Computed values

With optB88-vdW, we obtain for a neutral Cr vacancy (14-fold site) in V2Cr3 (I4/mmm) (25-atom cell, V-rich) (remark: doubtful: it includes the strain energy of another functional's geometry) a formation energy of 2.90 eV.

Calculations on a neutral Ge vacancy (site 5 of 5) in SnGe7 (C2/m) (32-atom cell, Ge-rich) with PET-MAD-S 1.6 (machine-learned potential) (remark: doubtful: a label or description may not fit the structure that was computed) yield a formation energy of 1.94 eV.